Calculated properties

When W3Si2 [P4/mbm, tetragonal] is calculated with HSE06 hybrid DFT, the volume is 14 Å³/atom.
When Pd6Se [R-3m, rhombohedral] (under uniaxial strain of +2% in the [1-100] direction) is calculated with DFT (PBEsol), the volume is 15 Å³/atom.